Computed values

Compound  Space group  System  Method  Remark  Result
layered perovskite Ag2La2O10Ti3  -  p-type conduction  HSE06 + SOC  -  thermoelectric power (TEP) at 300 K with doping of 1e+18 per cubic centimetre 826 μV/K; thermoelectric power (TEP) at 300 K with doping of 1e+19 per cubic centimetre 628 μV/K; thermoelectric power (TEP) at 300 K with doping of 1e+20 per cubic centimetre 430 μV/K; thermoelectric power (TEP) at 300 K with doping of 1e+21 per cubic centimetre 235 μV/K
CdGaSm  P-62m  p-type conduction  HSE  -  thermoelectric power (TEP) at 300 K with doping of 1e+18 per cubic centimetre -14 μV/K; thermoelectric power (TEP) at 300 K with doping of 1e+19 per cubic centimetre -14 μV/K; thermoelectric power (TEP) at 300 K with doping of 1e+20 per cubic centimetre -15 μV/K; thermoelectric power (TEP) at 300 K with doping of 1e+21 per cubic centimetre 23 μV/K
diniobium carbide  P-3m1  electron carriers  r2SCAN + SOC  The undoped crystal's own electrons and holes change the coefficient by 10 μV/K or more up to 10²¹ per cm³ at 300 K, up to 10²¹ at 600 K and up to 10²¹ at 900 K, and the second set's often at heavier doping and lower temperature too. Those values hang on the overlap, and on giving electrons and holes the same relaxation time. r2SCAN can close a real gap. HSE06 gives these bands no gap  thermoelectric power (TEP) at 300 K with doping of 1e+18 per cubic centimetre -24 μV/K; thermoelectric power (TEP) at 300 K with doping of 1e+19 per cubic centimetre -25 μV/K; thermoelectric power (TEP) at 300 K with doping of 1e+20 per cubic centimetre -25 μV/K; thermoelectric power (TEP) at 300 K with doping of 1e+21 per cubic centimetre -25 μV/K
gallium arsenate  C2221  p-type conduction  r2SCAN + SOC  The holes are so heavy that they may hop rather than move in bands, which the calculation assumes  thermoelectric power (TEP) at 300 K with doping of 1e+18 per cubic centimetre 747 μV/K; thermoelectric power (TEP) at 300 K with doping of 1e+19 per cubic centimetre 549 μV/K; thermoelectric power (TEP) at 300 K with doping of 1e+20 per cubic centimetre 355 μV/K; thermoelectric power (TEP) at 300 K with doping of 1e+21 per cubic centimetre 181 μV/K
rocksalt lead polonide  -  electron carriers  r2SCAN + SOC  The undoped crystal's own electrons and holes change the coefficient by 10 μV/K or more up to 10²⁰ per cm³ at 300 K, up to 10²⁰ at 600 K and up to 10²⁰ at 900 K, and the second set's often at heavier doping and lower temperature too. Those values, of which some even have their sign reversed, hang on the overlap, and on giving electrons and holes the same relaxation time. r2SCAN can close a real gap. HSE06 gives these bands no gap  thermoelectric power (TEP) at 300 K with doping of 1e+18 per cubic centimetre 60 μV/K; thermoelectric power (TEP) at 300 K with doping of 1e+19 per cubic centimetre 30 μV/K; thermoelectric power (TEP) at 300 K with doping of 1e+20 per cubic centimetre -83 μV/K; thermoelectric power (TEP) at 300 K with doping of 1e+21 per cubic centimetre -31 μV/K
FeSi-type osmium monosilicide  P213  p-type conduction  HSE06 + SOC  -  thermoelectric power (TEP) at 300 K with doping of 1e+18 per cubic centimetre 562 μV/K; thermoelectric power (TEP) at 300 K with doping of 1e+19 per cubic centimetre 365 μV/K; thermoelectric power (TEP) at 300 K with doping of 1e+20 per cubic centimetre 179 μV/K; thermoelectric power (TEP) at 300 K with doping of 1e+21 per cubic centimetre 56 μV/K
Ag2CaGeSe4  I222  p-type conduction  r2SCAN + SOC  The undoped crystal's own electrons and holes change the coefficient by 10 μV/K or more up to 10¹⁸ per cm³ at 300 K, up to 10¹⁹ at 600 K and up to 10¹⁹ at 900 K, and the second set's often at heavier doping and lower temperature too. Those values hang on the gap, and on giving electrons and holes the same relaxation time. r2SCAN usually makes a gap too narrow. HSE06 gives these bands a gap of 0.63 eV  thermoelectric power (TEP) at 300 K with doping of 1e+18 per cubic centimetre 347 μV/K; thermoelectric power (TEP) at 300 K with doping of 1e+19 per cubic centimetre 190 μV/K; thermoelectric power (TEP) at 300 K with doping of 1e+20 per cubic centimetre 59 μV/K
cesium pertechnetate  Pnma  electron carriers  r2SCAN + SOC  The electrons are so heavy that they may hop rather than move in bands, which the calculation assumes  thermoelectric power (TEP) at 300 K with doping of 1e+18 per cubic centimetre -697 μV/K; thermoelectric power (TEP) at 300 K with doping of 1e+19 per cubic centimetre -499 μV/K; thermoelectric power (TEP) at 300 K with doping of 1e+20 per cubic centimetre -307 μV/K; thermoelectric power (TEP) at 300 K with doping of 1e+21 per cubic centimetre -149 μV/K
Pb(OH)Br  Pnma  holes  HSE06 + SOC  -  thermoelectric power (TEP) at 300 K with doping of 1e+18 per cubic centimetre 634 μV/K; thermoelectric power (TEP) at 300 K with doping of 1e+19 per cubic centimetre 436 μV/K; thermoelectric power (TEP) at 300 K with doping of 1e+20 per cubic centimetre 242 μV/K; thermoelectric power (TEP) at 300 K with doping of 1e+21 per cubic centimetre 77 μV/K
As2CaZn2  P-3m1  electron carriers  HSE06 + SOC  -  thermoelectric power (TEP) at 300 K with doping of 1e+18 per cubic centimetre -502 μV/K; thermoelectric power (TEP) at 300 K with doping of 1e+19 per cubic centimetre -308 μV/K; thermoelectric power (TEP) at 300 K with doping of 1e+20 per cubic centimetre -138 μV/K; thermoelectric power (TEP) at 300 K with doping of 1e+21 per cubic centimetre -34 μV/K
ZnMoTeO6  P21212  electrons  HSE06 + SOC  -  thermoelectric power (TEP) at 300 K with doping of 1e+18 per cubic centimetre -636 μV/K; thermoelectric power (TEP) at 300 K with doping of 1e+19 per cubic centimetre -439 μV/K; thermoelectric power (TEP) at 300 K with doping of 1e+20 per cubic centimetre -248 μV/K; thermoelectric power (TEP) at 300 K with doping of 1e+21 per cubic centimetre -91 μV/K
Dion–Jacobson LaNb2O7Rb  Imma  electron carriers  HSE06 + SOC  -  thermoelectric power (TEP) at 300 K with doping of 1e+18 per cubic centimetre -543 μV/K; thermoelectric power (TEP) at 300 K with doping of 1e+19 per cubic centimetre -345 μV/K; thermoelectric power (TEP) at 300 K with doping of 1e+20 per cubic centimetre -150 μV/K; thermoelectric power (TEP) at 300 K with doping of 1e+21 per cubic centimetre -22 μV/K